r²SCAN gives the V2Ti3Si3 (10-12) surface (space group P6_3/mcm, no. 193) a work function φ of 4.25 eV.
r2SCAN+rVV10 gives Cd2GeTe4 (space group I-4, no. 82) a formation energy of -0.31 eV/atom.